PET-OMat-S+D3(BJ) (machine-learned potential) run on HgZn2S2Te (space group P3m1, no. 156), P incorporated on the Te sublattice (next to 4 Zn), 1 of 8 replaced finished: energy of substitution = 0.54 eV
DFT-r2SCAN run on PbSnSSe (space group P21/m, no. 11) finished: a = 7.400 Å, b lattice parameter = 4.248 Å, c lattice constant = 7.462 Å
HSE12s run on TiRh5Ga4 (space group P4/mmm, no. 123), (110) slab, 6.2-Å-thick slab (remark: doubtful: it includes the strain energy of another functional's geometry) finished: surface energy = 1.71 J m⁻²
vdW-DF3-opt2 run on TiPd7 (space group I4/mmm, no. 139) finished: theoretical Eg = 0.00 eV